Calculations on Mn2Ga2Ge in P-3m1 with SevenNet-0 (machine-learned potential) yield a formation energy of -0.2 eV per atom.
Calculations on MnNb2O6 in C2/m with CHGNet 0.3.0 (machine-learned potential) (remark: without LO-TO splitting) yield a highest zone-center phonon of 807 cm⁻¹.
Calculations on Os2P2Y in I4/mmm, no. 139 with PET-OMat-S (machine-learned potential) yield an elastic constant C44 of 83.71 GPa, a Poisson's ratio (Hill average) of 0.250, a longitudinal speed of sound in a polycrystal of 5.247 km/s, a transverse speed of sound in a polycrystal of 3.028 km/s and an elastic Debye temperature of 397.3 K.
Calculations on As4Ga5P in I-4m2, no. 119 (+1.6% (001) biaxial strain) with DFT (PBEsol) (remark: without LO-TO splitting) yield a highest zone-center phonon of 340 cm⁻¹.
Calculations on Ti3Ir2NiZn3 in P-62m with HSE06 hybrid DFT (remark: doubtful: the average over energy may be far from the value at the Fermi level itself, and can even change the other way) yield a density of states within about 0.2 eV of the Fermi level of 0.611 states/eV per atom.
With HSE06 hybrid DFT, we obtain for InSiCN in P3m1 (remark: doubtful: it includes the strain energy of another functional's geometry) a formation energy of -0.1 eV per atom.
Calculations on InN5Sc3Y in Imm2, no. 44 with PET-OMAD-S (machine-learned potential) yield a lowest optical phonon at the zone centre (negative if imaginary) of 103.8 cm⁻¹.
Calculations on cubic perovskite CsHgF3 in Pm-3m (-3.6% biaxial strain in the (111) plane) with DFT (PBEsol) (remark: doubtful) yield a hole mass (harmonic mean over directions) of 0.837 m_e.
Calculations on Al5AsInSb5 in P3m1, no. 156 with HSE06 hybrid DFT yield a calculated smallest direct gap of 1.192 eV.
Calculations on As2Ga5N3 in R3m, no. 160 (7.5 GPa) with r2SCAN meta-GGA yield a change in volume of -5.686 %.
With HSE12s, we obtain for Al2InNi3 in P4/mmm, no. 123 a calculated band gap of 0.0 eV.
With r2SCAN meta-GGA, we obtain for CaFH2Rb in P4/mmm, no. 123 a lowest optical phonon at the zone centre (negative if imaginary) of 71.97 cm⁻¹, a mean electronic relative permittivity of 2.643, a long-wavelength refractive index (mean over directions) of 1.626 and a birefringence (extraordinary less ordinary index) of -0.032.
Calculations on Ru3Zn in I4/mmm, no. 139 with HSE06 hybrid DFT (remark: without LO-TO splitting) yield a highest zone-center phonon of 245 cm⁻¹.
With DFT (PBEsol), we obtain for Al2InTi3 in P4/mmm, no. 123 a bulk modulus of 116 GPa.
Calculations on Rb3LaF6 in C2/m with DFT (PBEsol) yield a lowest optical phonon at the zone centre (negative if imaginary) of -36.48 cm⁻¹, a mean electronic relative permittivity of 2.089 and a long-wavelength refractive index (mean over directions) of 1.445.
With HSE06 hybrid DFT, we obtain for Ag2AlCu5 in I4/mmm, no. 139 (lattice parameters set to Ag2Zn5Al values) a calculated band gap of 0.0 eV.
With r2SCAN meta-GGA, we obtain for AlCuScZn in F-43m, no. 216 a volume of 15 Å³ per atom.
Calculations on TiV5 in P2/m, no. 10 with WC yield a density of states within about 0.4 eV of the Fermi level of 1.651 states/eV per atom.
With r2SCAN meta-GGA, we obtain for Cd2Mg4S3Se3 in P3m1, no. 156 an electron effective mass of 0.21 electron masses.
Calculations on Cd2Nb in P6/mmm, no. 191 with MACE-MPA-0 (machine-learned potential) yield a volume of 19 Å³ per atom.
With HISS+SOC, we obtain for AgInSeTe in I212121, no. 24 a calculated band gap of 1.2 eV.
Calculations on Sr2Hf3O8 in C2/m with r2SCAN meta-GGA (remark: doubtful) yield an electron effective mass of 1.36 electron masses.
With DFT (PBEsol), we obtain for Cu2Ni5Pd in I4/mmm, no. 139 a bulk modulus of 207 GPa.
Calculations on O2RbSc in P4/nmm, no. 129 with vdW-DF-cx yield a lowest optical phonon at the zone centre (negative if imaginary) of 79.96 cm⁻¹.